Computed values

H/Si(110) (H-capped everywhere but the reacting site), band of the antisymmetric deformation of GeH3 bonded to Si (2 modes per cell) at the reacting site before the step GeH3* → GeH* + H2(g) (at two bonded surface atoms (Si-GeH3 and Si-H)), 1.3 nm² cell
functional: r²SCAN+rVV10
remark: not checked against measurements; this method's intensities are noisy on Si and Ge, and weak ones by twofold or more
absolute IR intensity A per cell (E-field perpendicular to the surface): 1.7 km/mol

α-cristobalite SiO2(101) with 4.9 single silanols per nm², band of the C-C stretch of CH bonded to two C and Hf (mixed with the rock of CH3 bonded to N; skeletal bend at Hf bonded to five C, two N and O; the lower in wavenumber of 2 such; one mode per cell) at the reacting site before the step O-Hf(C5H5)(NMe2)2* → O-HfH(C5H5)(NMe2)* + MeN=CH2 (earlier: HfCp(NMe2)3 binds at O-H and loses NMe2 as HNMe2), 1.6 nm² cell
functional: r²SCAN+rVV10
remark: not checked against measurements
absolute IR intensity A per cell (E-field perpendicular to the surface): 2.0 km/mol